Simulation summary

Compound & Space group & Case & Functional & Remark & Result \\
\hline
AlAgCo$_{2}$ & No. 187 & (11$\bar{2}$0) face, slab thickness = 5.3 Å & r2SCAN+rVV10 & - & work function Φ 4.30 eV \\
zircon-type scandium vanadate & No. 141 & (1 1 0) face, slab thickness = 7.2 Å & vdW-DF3-opt2 & doubtful: it includes the strain energy of another functional's geometry & γ$_{surf}$ 0.95 J/m^2 \\
CoRhMnGe & No. 216 & - & LDA & - & density of electronic states g(E) within roughly 0.4 eV on either side of the Fermi level 0.555 states/eV per atom; spin polarization near the Fermi level 3.16 %; maximum spin magnetic moment on a single atom 3.230 Bohr magnetons \\
Mo$_{2}$Ta & No. 123 & - & EAM (force field) & - & incompressibility 235 GPa \\
Ni$_{2}$Pt$_{3}$Co$_{3}$ & No. 71 & (0 1 0) face, slab thickness = 9.3 Å & HSE06 & - & calculated bandgap energy 0.00 eV \\
HfAuAg & P4/mmm & - & r2SCAN & - & heat of formation -0.31 eV atom⁻¹ \\
Cu3Au-type Pt$_{3}$Mn & - & Bi atom occupying a Mn lattice site (Bi$_\text{Mn}$), 1/8 substitution & r2SCAN & doubtful & density of electronic states g(E) within roughly 0.4 eV on either side of the Fermi level 0.669 states/eV per atom \\
Pt$_{3}$Rh & No. 166 & (11$\bar{2}$0) face, slab thickness = 8.2 Å & HSE12s & - & calculated bandgap energy 0.00 eV \\
In$_{3}$Hg$_{2}$Li$_{3}$Se$_{8}$ & No. 81 & - & vdW-DF2 & - & heat of formation -0.82 eV atom⁻¹ \\
Ga$_{3}$CuGe & No. 152 & - & optPBE-vdW & doubtful: it includes the strain energy of another functional's geometry & heat of formation 0.05 eV atom⁻¹ \\
Mg2Ag2In & P4/mbm & (100) surface, 7.5 Å film & mBEEF & - & calculated bandgap energy 0.00 eV \\
PtZrSe$_{2}$Te$_{2}$ & No. 8 & two-dimensional (2D) nanosheet, 1-layer & rev-vdW-DF2 & - & heat of formation -0.63 eV atom⁻¹ \\
Cu$_{3}$Au$_{2}$ & - & slab model of the (001) surface, thickness of about 15 Å, with substitution of the outermost Au by Ag & r2SCAN & - & work function Φ 4.17 eV \\
YRhSb & F-43m & (110) surface, 4.6 Å film & r2SCAN & - & work function Φ 3.36 eV \\
Ti2Si & P63/mmc & (10-10) surface, 15.2 Å film & r2SCAN & - & work function Φ 4.20 eV \\
Hf$_{2}$CN$_{4}$ & No. 164 & (10$\bar{1}$1) face, slab thickness = 14.2 Å & HISS+SOC & - & calculated bandgap energy 4.26 eV \\
hexagonal zirconium monoxide & No. 189 & Mg atom occupying a Zr lattice site (Mg$_\text{Zr}$) (6-fold site), 1/18 substitution & HSE06 & - & density of electronic states g(E) within roughly 0.4 eV on either side of the Fermi level 0.148 states/eV per atom \\
Pd$_{2}$Se$_{3}$ & No. 60 & (0 1 0) face, slab thickness = 13.0 Å & r2SCAN & - & density of electronic states g(E) within roughly 0.2 eV on either side of the Fermi level 0.574 states/eV per atom \\
Zr4PdAg & P4/mmm & - & vdW-DF & - & density of electronic states g(E) within roughly 0.2 eV on either side of the Fermi level 0.519 states/eV per atom \\
VZr$_{3}$Te$_{8}$ & No. 166 & two-dimensional (2D) nanosheet, 1-layer & r2SCAN & - & calculated bandgap energy 0.00 eV \\
Fe2Ir & Cmcm & (001) surface, 4.0 Å film & PBEsol & not the ground state & work function Φ 5.08 eV \\
AlGa$_{6}$PAs$_{6}$ & No. 160 & neutral Cu interstitial (Cu$_\text{i}$), 42-atom supercell, referenced to the pure elements & HSE06 & doubtful: it includes the strain energy of another functional's geometry & ΔE$_{f}$ 2.14 eV \\
Ga$_{2}$Al$_{6}$P$_{6}$BiSb & No. 8 & - & SevenNet-l3i5 (machine-learned potential) & - & transverse wave speed c$_{T}$ in a polycrystalline solid 2.860 km s⁻¹; Debye temperature from elastic wave velocities 333.6 K \\
AgScY$_{2}$ & No. 123 & (1 1 0) face, slab thickness = 9.9 Å & r2SCAN & - & nearest-neighbor distance averaged over all atoms 3.072 Å; vertical distance between the film's topmost and bottommost nuclei 7.344 Å; shortest interatomic distance d$_{min}$ 3.012 Å \\
InZnAgSe$_{3}$ & No. 8 & (0 1 0) face, slab thickness = 4.1 Å & PBEsol & - & γ$_{surf}$ 0.29 J/m^2 \\
Pt5Ni & - & (010) film, about 12 Å thick, with Cu for the outermost Pt & vdW-DF2 & doubtful & density of electronic states g(E) within roughly 0.2 eV on either side of the Fermi level 1.252 states/eV per atom \\
CoRuTa$_{2}$Si$_{2}$ & No. 166 & (11$\bar{2}$0) face, slab thickness = 3.9 Å & HSE06 & - & density of electronic states g(E) within roughly 0.2 eV on either side of the Fermi level 0.758 states/eV per atom \\
V$_{2}$Ta$_{2}$C$_{3}$ & No. 12 & (0 0 1) face, slab thickness = 14.9 Å & OFR2 & - & work function Φ 3.75 eV \\
RbTlIn2I4 & P2/m & - & PBEsol & - & incompressibility 16 GPa \\
ZnLiRbO$_{2}$ & No. 12 & (1 0 0) face, slab thickness = 14.3 Å & HSE03 & - & E$_{vac}$ − E$_{CBM}$ 0.98 eV \\
ordered Cd$_{0.5}$Mg$_{0.375}$Zn$_{0.125}$S$_{0.25}$Te$_{0.75}$ & No. 8 & - & PBEsol & - & calculated bandgap energy 0.93 eV \\
SnGe13 & P1 & neutral Sn interstitial, 28-atom cell & GFN1-xTB (tight binding) & doubtful: a label or description may not fit the structure that was computed & density of electronic states g(E) within roughly 0.4 eV on either side of the Fermi level 0.162 states/eV per atom \\